| crystal | symmetry | method | remark | ΔE_mix vs. F4̄3m CuBr and F4̄3m CuCl [meV per atom] |
|---|---|---|---|---|
| Cu₄BrCl₃ | P4̄3m | PBE+SOC | doubtful: it includes the strain energy of another functional's geometry | 2.295 |